DFT results

RbAgH2Br4 (#23) by GGA-PBEsol => shear modulus (VRH average) 5.36 GPa, Young's modulus (Voigt–Reuss–Hill average) 14.00 GPa, ν_VRH 0.305, vL (polycrystal) 2.201 km s⁻¹, aggregate shear-wave velocity VS 1.166 km s⁻¹
TiCuIn (P63/mmc) by SevenNet-l3i5 (machine-learned potential) => shear modulus (VRH average) 33.07 GPa, Young's modulus (Voigt–Reuss–Hill average) 90.44 GPa, ν_VRH 0.367, vL (polycrystal) 4.602 km s⁻¹, aggregate shear-wave velocity VS 2.108 km s⁻¹, elastic Debye temperature θD 276.0 K
NaNbTe2 (P-6m2) by GGA-PBEsol => shear modulus (VRH average) 23.14 GPa, Young's modulus (Voigt–Reuss–Hill average) 60.11 GPa, C11 100.5 GPa, C12 26.52 GPa, C13 27.15 GPa
In4GaSb5 (Imm2) by GGA-PBEsol => shear modulus (VRH average) 21.95 GPa, Young's modulus (Voigt–Reuss–Hill average) 56.48 GPa, ν_VRH 0.286, empirically estimated Vickers hardness 3.315 GPa, vL (polycrystal) 3.598 km s⁻¹, aggregate shear-wave velocity VS 1.969 km s⁻¹
MgTiF6 (Fm-3m) by PET-MAD-S 1.6 (machine-learned potential) => shear modulus (VRH average) 43.83 GPa, Young's modulus (Voigt–Reuss–Hill average) 111.4 GPa, C11 208.1 GPa, C12 17.81 GPa, C44 24.52 GPa, ν_VRH 0.271
Ta2Nb4CN2 (#5) by SevenNet-0 (machine-learned potential) => shear modulus (VRH average) 73.25 GPa, Young's modulus (Voigt–Reuss–Hill average) 201.6 GPa, ν_VRH 0.376, vL (polycrystal) 6.001 km s⁻¹, aggregate shear-wave velocity VS 2.672 km s⁻¹, elastic Debye temperature θD 373.2 K
Ni3Al2Bi (P-6m2) by SevenNet-0 (machine-learned potential) => shear modulus (VRH average) 35.11 GPa, Young's modulus (Voigt–Reuss–Hill average) 95.33 GPa, C11 166.8 GPa, C12 96.27 GPa, C13 68.48 GPa, C33 204.2 GPa
intermetallic MnInCd (#47) by PET-OMat-S (machine-learned potential) => shear modulus (VRH average) 45.20 GPa, Young's modulus (Voigt–Reuss–Hill average) 117.7 GPa, Γ-point frequency of the computational cell's topmost phonon branch 254.7 cm-1, ν_VRH 0.302, vL (polycrystal) 4.519 km s⁻¹, aggregate shear-wave velocity VS 2.407 km s⁻¹
Mg3CdO4 (Cmmm) by MACE-MPA-0 (machine-learned potential) => shear modulus (VRH average) 81.89 GPa, Young's modulus (Voigt–Reuss–Hill average) 205.4 GPa, ν_VRH 0.254, vL (polycrystal) 7.169 km s⁻¹, aggregate shear-wave velocity VS 4.114 km s⁻¹, elastic Debye temperature θD 617.5 K
SnHg2Se2Te (Imm2) by GGA-PBEsol => shear modulus (VRH average) 12.16 GPa, Young's modulus (Voigt–Reuss–Hill average) 31.20 GPa, ν_VRH 0.283, vL (polycrystal) 2.244 km s⁻¹, aggregate shear-wave velocity VS 1.235 km s⁻¹, elastic Debye temperature θD 135.0 K
K3Lu3Se4S2 (#12) by PET-MAD-S 1.6 (machine-learned potential) => shear modulus (VRH average) 26.03 GPa, Young's modulus (Voigt–Reuss–Hill average) 64.56 GPa, Γ-point frequency of the computational cell's topmost phonon branch 246.7 cm-1, enthalpy of mixing ΔH_mix from the P-3m1 end members KLuSe2 and KLuS2 5.092 meV atom⁻¹, ν_VRH 0.240, vL (polycrystal) 3.817 km s⁻¹
MgZnGeSe4 (#82) by PET-MAD-S 1.6 (machine-learned potential) => shear modulus (VRH average) 17.97 GPa, Young's modulus (Voigt–Reuss–Hill average) 45.92 GPa, C11 52.00 GPa, C12 18.30 GPa, C13 30.62 GPa, C33 47.91 GPa
Ga3AlAs2Sb2 (Pmm2) by GGA-PBEsol => shear modulus (VRH average) 33.46 GPa, Young's modulus (Voigt–Reuss–Hill average) 84.38 GPa, ν_VRH 0.261, empirically estimated Vickers hardness 5.052 GPa, vL (polycrystal) 4.504 km s⁻¹, aggregate shear-wave velocity VS 2.562 km s⁻¹
chalcopyrite silver aluminum sulfide by GGA-PBEsol => shear modulus (VRH average) 21.16 GPa, Young's modulus (Voigt–Reuss–Hill average) 57.99 GPa, C11 95.50 GPa, C12 66.19 GPa, C13 65.10 GPa, C33 88.60 GPa
Si3Ge2Sn (#119) by vdW-DF3-opt2 => shear modulus (VRH average) 46.43 GPa, Young's modulus (Voigt–Reuss–Hill average) 114.1 GPa, C11 140.7 GPa, C12 23.01 GPa, C13 46.52 GPa
Cs2NaLiTeSe (#24) by PET-OMat-S (machine-learned potential) => shear modulus (VRH average) 7.85 GPa, Young's modulus (Voigt–Reuss–Hill average) 19.98 GPa, Γ-point frequency of the computational cell's topmost phonon branch 253.4 cm-1, enthalpy of mixing ΔH_mix from the P-4m2 end members Cs2NaLiTe2 and Cs2NaLiSe2 8.752 meV atom⁻¹, ν_VRH 0.273, vL (polycrystal) 2.552 km s⁻¹